First-principles data

Crystal, System, Method, Remark, Result
dissociation of an isolated TiH3(SH) molecule into TiH2(SH) and H⁻ upon capture of a free electron, -, r2SCAN-D4//ωB97X-D3(BJ), not checked against measurements, thermochemical threshold energy at 0 K 1.75 eV
isolated Mn⁰–Zr⁰ atom pair, "classical trajectories on the repulsive branch of the lowest potential curve found, at the stated c.m. energy", scalar-relativistic ωB97M-V, not checked against measurements, momentum-transfer cross section (at 100 eV) 3.54 Å²; momentum-transfer cross section (at 300 eV) 2.32 Å²; momentum-transfer cross section (at 1000 eV) 1.34 Å²; momentum-transfer cross section (at 3000 eV) 0.686 Å²
"In-Ga-Zn oxide (amorphous, 5:1:6 metal atomic ratio)", "O atom (neighbours Zn at 1.91 Å (which has 4 O), Zn at 1.98 Å (4 O), In at 2.10 Å (4 O); 1.74 Å from the defect) at an O vacancy (charge +2; the missing O was bonded to 2 In and 2 Zn; nearest metals In at 2.2 Å, Zn at 2.2 Å, Zn at 2.2 Å, In at 2.3 Å and Zn at 3.6 Å)", r2SCAN with a full core hole, such values missed their lab check; a learned potential made the glass; includes a lasting rearrangement of the glass, shift of the onset of the O K-edge absorption (relative to the same atom without the defect) -0.27 eV; shift of the centroid of the O K-edge absorption (relative to the same atom without the defect) -0.41 eV
gaseous RuS⁺, "sextet, cation of: ruthenium monosulfide", r2SCAN-D4//ωB97X-D3(BJ), a ground state's spin is unsure, electronic energy of the quartet relative to the sextet 0.22 eV